Simulation summary

## [Sn(SO4)(OH)2(H2O)3] in water, octahedral, singlet, ligand bound by 1 sulfuryl O; ligand, in any protonation state: sulfate
B3LYP-D4/C-PCM with 12 explicit outer waters results
mean bond length from Sn to the ligand's sulfuryl O: 2.082 Å
d_avg(Sn–OH): 2.021 Å
average Sn–Ow bond distance: 2.140 Å
number of hydrogen bonds donated to outer-sphere water molecules: 4
H-bond count with outer waters (solute as acceptor): 6